{"formula": "chlorine substituting for oxygen in amorphous indium gallium zinc oxide (In:Ga:Zn = 10:1:1)", "xc": "HSE06 (relaxed in HSE06)", "remark": "a learned potential made the glass; not checked against measurements; the sites that gave a value needn't be typical", "σ(ΔE_rxn) over sites for filling V_O from ½Cl2 (q = 0 → +1, EF = EC) [eV]": 0.94, "σ(ΔE_rxn) over sites for filling V_O from ½Cl2 (q = +2 → +1, EF = EC) [eV]": 0.29}